{"compound": "amorphous InGaZnO4 of low density (4.75 g/cm³)", "system": "O atom (bonded to 2 In and 1 Zn; 4.00 Å from the defect) at interstitial H (charge -1; as a hydroxyl; nearest metals Zn at 2.5 Å, In at 2.7 Å, In at 2.7 Å, Ga at 2.9 Å and Ga at 3.6 Å)", "method": "LAK on r²SCAN geometries", "remark": "such values missed their lab check; a learned potential made the glass; it may ionize in a larger cell; metals trap two of the electrons, and in HSE06 such forms are almost never as stable as charge +1", "¹⁷O quadrupole coupling constant (C_Q) [MHz]": 3.74}
{"compound": "alpha-quartz SiO2", "space_group": "P3_221", "system": "C_Si-As_Si pair, charge 0, spin 1/2, about C1 symmetry, nucleus: O with 1 Si at 1.62 Å and 1 As at 1.73 Å, 1.73 Å from the atom with the most spin, the higher in isotropic coupling's size of 2 such", "method": "DD-PBE0 on HSE06 geometries", "remark": "this charge is never the stable one", "isotropic ¹⁷O hyperfine constant A_iso [MHz]": -20.3, "anisotropic ¹⁷O hyperfine coupling constant b (A∥ = a + 2b) [MHz]": -8.24, "¹⁷O nuclear quadrupole coupling e²Qq/h [MHz]": -8.18, "net spin within the atom's Voronoi cell [electrons]": 0.041}